Simulation summary

- molybdenum [Im-3m], interstitial F at the ⟨100⟩ edge dislocation, b = ⟨100⟩, line direction ⟨011⟩, slip plane (011), defect spacing of 8.9 Å along the line: PBEsol distance from F to its nearest atom (at the core) 2.16 Å, Löwdin charge of F (at the core) -0.41 e, distance of its best site from the core's centre 1.8 Å, excess Voronoi volume of its best site in the clean core 13.5 %
- germanium [Fd-3m], interstitial F at the 30° Shockley partial, Burgers vector 1/6⟨112⟩, line along ⟨110⟩, glide plane (111), core structure: glide set, with its core atoms paired along the line, one defect per 16.1 Å of line: r2SCAN distance from F to its nearest atom (at the core, charge -1) 1.96 Å, Löwdin charge of F (at the core, charge -1) -0.57 e, distance of its best site from the core's centre (charge -1) 0.4 Å, excess Voronoi volume of its best site in the clean core (charge -1) 4.9 %
- copper [Fm-3m], interstitial F at the 1/2⟨110⟩ 60° dislocation, dislocation with b = 1/2⟨110⟩ lying along ⟨110⟩ in the (111) slip plane, defect–image distance 7.6 Å along the line: PBEsol distance from F to its nearest atom (at the core) 1.97 Å, Löwdin charge of F (at the core) -0.64 e, distance of its best site from the core's centre 2.4 Å, excess Voronoi volume of its best site in the clean core 3.7 %
- iridium [Fm-3m], interstitial F at the 1/2⟨110⟩ edge dislocation, dislocation with b = 1/2⟨110⟩ lying along ⟨112⟩ in the (111) slip plane, defect–image distance 9.4 Å along the line: PBEsol distance from F to its nearest atom (at the core) 1.98 Å, Löwdin charge of F (at the core) -0.46 e, distance of its best site from the core's centre 3.8 Å, excess Voronoi volume of its best site in the clean core 5.9 %
- silicon [Fd-3m], interstitial F at the 30° Shockley partial, Burgers vector 1/6⟨112⟩, line along ⟨110⟩, glide plane (111), core structure: glide set, with its core atoms paired along the line, one defect per 15.4 Å of line: r2SCAN distance from F to its nearest atom (in the bulk, charge +1) 1.75 Å, Löwdin charge of F (in the bulk, charge +1) -0.41 e
- gallium nitride [P6₃mc], interstitial F at the threading screw (c-type) dislocation, [0001] Burgers vector, [0001] line, energetically preferred core among those found, defect–defect distance along the line 10.4 Å: r2SCAN distance from F to its nearest atom (in the bulk, charge -1) 1.97 Å, Löwdin charge of F (in the bulk, charge -1) -0.44 e